Simulation summary

4H-CSi in P6$_{3}$mc, No. 186, hafnium replacing silicon (HfSi), 4H polytype, charge 0, on the Si site with 4 C at 1.88 to 1.89 Å, atom: C with 4 Si at 1.91 to 1.92 Å, 3.0 Å from the defect | PBEsol ΔSCF on r2SCAN geometries (remark: such values missed their lab check) | C 1s core-level shift relative to the same site in the perfect crystal: 0.19 eV | C 1s core-level shift with respect to the site-averaged pristine bulk value: 0.22 eV
Ru in P6$_{3}$/mmc, No. 194, foreign Ag atom on the (0001) crystal face, close-packed B step with a triangular microfacet, on unreconstructed stepped (01$\bar{1}$9) with terraces averaging 10.5 Å wide between alternating A- and B-type steps, one Ag every 8.1 Å along the step | r2SCAN+rVV10 on rescaled PBEsol geometries (remark: not checked against measurements) | energy gain on moving from the preferred terrace site to the preferred step site (positive if more stable at the step): 0.27 eV | ΔE$_{step}$ per unit step length (Ag, terrace → step): -33 meV/Å | base-10 logarithm of the occupation of the most favourable step site relative to the most favourable terrace site (dilute Boltzmann approximation, 25 °C): 4.5 | base-10 logarithm of the occupation of the most favourable step site relative to the most favourable terrace site (dilute Boltzmann approximation, 200 °C): 2.9 | base-10 logarithm of the occupation of the most favourable step site relative to the most favourable terrace site (dilute Boltzmann approximation, 400 °C): 2.0
dissociation of adsorbed CH$_{3}$CH$_{2}$I into adsorbed CH$_{2}$CH$_{2}$I and H on CH$_{2}$CHCH$_{2}$-precovered Mo(110) (2.7 CH$_{2}$CHCH$_{2}$ per nm²), surface cell area 1.12 nm² | RPBE//rev-vdW-DF2 (remark: the barrier may be too high, as the path starts above the reactants' lowest state; the clean surface's value is doubtful; the saddle is mainly another motion than the bond's breaking; further bonds break past the saddle) | transition-state destabilisation relative to the clean surface, both energies referenced to the gas (positive = less stable): 0.80 eV
beta-N$_{4}$Si$_{3}$, complex of carbon replacing silicon and hafnium replacing silicon (CSi–HfSi), charge -3, C1 symmetry, local vibrational mode: the highest of 2 found about its light atoms, mainly a stretch of N-C | PBEsol at r2SCAN's lattice (remark: the defect has a further local mode, which wasn't calculated) | wave number within the harmonic approximation: 1274 cm^-1